Simulation summary

1. La6Mg23Si (Fm-3m): r²SCAN Mg–Mg nearest-neighbor distance 3.00 angstrom, closest La–Si contact distance 3.02 angstrom
2. Mg3PdO2(BO3)2 (C2/m): r²SCAN second-order elastic constant C11 286 GPa, second-order elastic constant C12 69.8 GPa, second-order elastic constant C13 97.1 GPa, second-order elastic constant C22 258 GPa, second-order elastic constant C23 81.0 GPa, second-order elastic constant C33 347 GPa
3. NaTlTcBr6 (P-31c): r2SCAN+rVV10 hole effective mass in the ab plane 0.65 m0, hole effective mass along c 0.70 m0
4. ordered PdSn0.5Ge0.5 (Pmn21): r²SCAN Pd 4d orbital occupancy per atom 9.3, barycentre of the filled part of the Pd 4d band referenced to the Fermi energy -3.81 eV, Sn 5s orbital occupancy per atom 1.4, barycentre of the filled part of the Sn 5s band referenced to the Fermi energy -7.65 eV, Sn 5p orbital occupancy per atom 2.5, barycentre of the filled part of the Sn 5p band referenced to the Fermi energy -3.64 eV
5. HfZn2In (P4/mmm): r²SCAN C_abs/V of a small sphere in water (400–700 nm) 12 μm²/μm³, C_abs/V of a small sphere in water (700–1350 nm) 6.7 μm²/μm³
6. Y6Sn5 (Ibam): r²SCAN average Bader charge of Y 1.54 e, average Bader charge of Sn -1.85 e
7. Sr7Ge3N2 (Cmmm): r²SCAN atomic volume 27.1 A^3/atom
8. NiRe2O8·4H2O (P-1): r2SCAN+U+rVV10 shifted to the HSE06 gap refractive index for 589 nm light polarised at an angle of 31° to the b-axis 1.82, n (λ = 589 nm, E at 55° to a) 1.86, principal refractive index at 589 nm (axis inclined 39° to c) 1.87